Q: What does r2SCAN give for CrNiSi4Y2 (space group Pmmn)?
A: The bulk modulus is 114 GPa.

Q: What does r2SCAN give for CS5SrZr3 (space group Cmc21)?
A: The formation energy is -1.68 eV per atom.

Q: What does r2SCAN+rVV10 give for Li2C2O4·10H2O (space group P-1)?
A: The volume is 8.0 Å³ per atom.

Q: What does r2SCAN give for Rb7Si2O7(NO3) (space group R3)?
A: The formation energy is -1.91 eV per atom.